Within r²SCAN+D3(BJ), InB5N3P3 (Amm2) is found to have a D_calc of 2.744 g/cm3, a mean NN distance of 1.644 angstrom, a length of lattice vector a of 6.270 angstrom, a b-axis lattice constant of 2.576 angstrom, a c-axis lattice parameter of 22.76 angstrom and an average distance from the In site to its first coordination shell of 2.264 angstrom.
Within r²SCAN+D3(BJ), AlB3As4 (Imm2) is found to have a D_calc of 3.697 g/cm3, a mean NN distance of 2.002 angstrom, a length of lattice vector a of 3.502 angstrom, a b-axis lattice constant of 14.79 angstrom, a c-axis lattice parameter of 6.228 angstrom and an average distance from the As site to its first coordination shell of 2.005 angstrom.
Within r2SCAN, AgAlO2 (P3m1) is found to have a D_calc of 5.571 g/cm3, a mean NN distance of 1.869 angstrom, a length of lattice vector a of 3.041 angstrom, a c-axis lattice parameter of 6.209 angstrom and a mean distance d_avg of the 4 nearest atoms from the Ag site of 2.331 angstrom.
Within PBE, CuLi3F6 (P2_1/c) is found to have a D_calc of 3.280 g/cm3, a mean NN distance of 1.936 angstrom, a length of lattice vector a of 5.047 angstrom, a b-axis lattice constant of 5.151 angstrom, a c-axis lattice parameter of 9.199 angstrom and a ∠(a, c) of the conventional cell of 122.9 degrees.
Within PBEsol, perovskite HfCdO3 is found to have a D_calc of 9.110 g/cm3, a length of lattice vector a of 5.650 angstrom and a c-axis lattice parameter of 5.489 angstrom.
Within PBE+D3(BJ), Ca2P (R-3m) is found to have a D_calc of 1.876 g/cm3, a mean NN distance of 2.810 angstrom, a length of lattice vector a of 4.160 angstrom, a c-axis lattice parameter of 19.69 angstrom and a mean distance d_avg of the 6 nearest atoms from the P site of 2.810 angstrom.
Within PBEsol, D022 Al3Ti is found to have a D_calc of 3.435 g/cm3, a mean NN distance of 2.699 angstrom, a length of lattice vector a of 3.817 angstrom, a c-axis lattice parameter of 8.546 angstrom and a mean distance d_avg of the 12 nearest atoms from the Ti site of 2.810 angstrom. In experiments on it, the density is 3.3 g/cm³ and a = 3.849 Å (tetragonal).
L11 AgPt was studied in PBE, where its D_calc equals 15.34 g/cm3, its mean NN distance equals 2.818 angstrom, its length of lattice vector a equals 2.818 angstrom, its c-axis lattice parameter equals 14.30 angstrom and its mean distance d_avg of the 12 nearest atoms from the Ag site equals 2.852 angstrom.
GeSSe (P-3m1) was studied in PBE+D3(BJ), where its D_calc equals 4.879 g/cm3, its mean NN distance equals 2.495 angstrom, its length of lattice vector a equals 3.502 angstrom, its c-axis lattice parameter equals 11.77 angstrom and its mean distance d_avg of the 6 nearest atoms from the Ge site equals 2.495 angstrom. Experimentally, GeSSe (α) has a density of 4 g/cm³.
Within PBEsol, NiPtIrFe3 (P4mm) (remark: not the ground state) is found to have a D_calc of 13.52 g/cm3, a mean NN distance of 2.486 angstrom, a length of lattice vector a of 3.034 angstrom, a c-axis lattice parameter of 8.190 angstrom and a mean distance d_avg of the 14 nearest atoms from the Ir site of 2.737 angstrom.
Within r2SCAN, ordered Hf0.2Ti0.8N (I4/m) is found to have a D_calc of 7.309 g/cm3, a mean NN distance of 2.110 angstrom, a length of lattice vector a of 6.812 angstrom, a c-axis lattice parameter of 4.309 angstrom and a mean distance d_avg of the 6 nearest atoms from the Ti site of 2.150 angstrom.
CrCo2Al (Fm-3m) (+0.8% biaxial strain in the (001) plane) was studied in PBEsol, where its D_calc equals 7.259 g/cm3, its mean NN distance equals 2.446 angstrom, its min. Co–1NN distance equals 2.446 angstrom, its longest Co bond length in the first coordination shell equals 2.446 angstrom and its out-of-plane strain ε⊥ for the (001) orientation equals -1.003 %.
Within PBEsol, AlGa2N3 (P6_3mc) is found to have a D_calc of 5.209 g/cm3, a mean NN distance of 1.919 angstrom, a length of lattice vector a of 3.159 angstrom, a c-axis lattice parameter of 15.38 angstrom and a mean distance d_avg of the 4 nearest atoms from the Ga site of 1.942 angstrom.
Mo5Nb3 (C2/m) was studied in PBEsol, where its D_calc equals 9.840 g/cm3, its mean NN distance equals 2.720 angstrom, its length of lattice vector a equals 10.53 angstrom, its b-axis lattice constant equals 8.919 angstrom, its c-axis lattice parameter equals 2.767 angstrom and its ∠(a, c) of the conventional cell equals 99.89 degrees.
Ti2HfCN2 (P3m1) was studied in PBEsol, where its D_calc equals 8.475 g/cm3, its mean NN distance equals 2.152 angstrom, its length of lattice vector a equals 3.082 angstrom, its c-axis lattice parameter equals 7.484 angstrom and its mean distance d_avg of the 6 nearest atoms from the Ti site equals 2.147 angstrom.
Within LDA, TaSi5C6 (P3m1) is found to have a D_calc of 5.022 g/cm3, a mean NN distance of 1.899 angstrom, a length of lattice vector a of 3.110 angstrom, a c-axis lattice parameter of 15.53 angstrom and a mean distance d_avg of the 4 nearest atoms from the Ta site of 2.049 angstrom.